DFT results

Q: What does r2SCAN meta-GGA give for hexagonal radium oxide [#194]?
A: The magnetic moment is 0.00 μB per atom.

Q: What does r2SCAN meta-GGA give for Zr5Ge4 [P21/c]?
A: The shear modulus is 76 GPa and the Young's modulus is 191 GPa.

Task: estimate the r2SCAN+rVV10 result for rhombohedral cadmium gallium selenide [#146].
Answer: formation energy -0.70 eV per atom

Q: What does r2SCAN meta-GGA give for triclinic ZnMnN2 [#1]?
A: The density is 5.51 g/cm³, the energy above competing phases is 83 meV/atom, the cohesive energy is 3.79 eV/atom and the states at Fermi level is 0.14 per eV per atom.

Task: estimate the r2SCAN+rVV10 result for AgCd4Al(BF4)4F12 [P-1].
Answer: density 4.27 g/cm³, energy above competing phases 33 meV/atom and cohesive energy 4.23 eV/atom

Q: What does HSE06 hybrid DFT give for tetragonal PbCu16Be7Ge7SiSe32 [#111]?
A: The formation energy is -0.46 eV per atom.

Q: What does r2SCAN meta-GGA give for rhombohedral Pb6Cu2S7 [#148]?
A: The density is 7.23 g/cm³, the energy above competing phases is 30 meV/atom and the cohesive energy is 3.56 eV/atom.

Task: estimate the r2SCAN meta-GGA result for a (0001)-oriented hexagonal Mo2Tc2C3 surface [#194].
Answer: work function 4.34 eV

Q: What does r2SCAN meta-GGA give for tetragonal MgP2 [#92]?
A: The electronic permittivity by r2SCAN is 6.88.

Q: What does r2SCAN meta-GGA give for RbWO3 [Pm-3m]?
A: The shear modulus is 143 GPa and the Young's modulus is 353 GPa.

Q: What does r2SCAN meta-GGA give for hexagonal TaMn6Si6 [#191]?
A: The magnetic moment is 0.00 μB per atom.

Q: What does r2SCAN+rVV10 give for cubic Cs6CdCl8 [#225]?
A: The depth of the self-trapped hole's level is 3.01 eV, the hole self-trapping energy is 1.19 eV and the hole hopping barrier is 0.31 eV.

Q: What does r2SCAN+rVV10, against HSE06's band edges give for a substitutional Tl impurity at the Cd site in trigonal Bi2Cd3I12 [#162]?
A: The defect's acceptor level, above the valence-band top is 1.43 eV, the defect's deepest level, from the nearer band edge is 1.43 eV, the peak of the defect's emission is 1.23 eV and the defect's classical barrier to capture is 0.93 eV.

Task: estimate the r2SCAN meta-GGA result for monoclinic RbSc3Ta2Te2O16 [#13].
Answer: shear modulus 51 GPa and Young's modulus 134 GPa

Q: What does r2SCAN meta-GGA give for CaIr2Be2 [I4/mmm]?
A: The magnetic moment is 0.00 μB per atom.

Task: estimate the HSE06 hybrid DFT result for calcite-type InBO3 [R-3c].
Answer: complexity factor of the electrons in HSE06 1, electron mass in HSE06, in the lightest direction 0.40 mₑ, electron mass in HSE06, in the heaviest direction 0.64 mₑ, assured complexity factor of the electrons in HSE06 1, assured density-of-states mass of the electrons in HSE06 0.46 mₑ and least vertical distance from the electrons' band to the next, near its edge, in HSE06, up to 5 eV 3.44 eV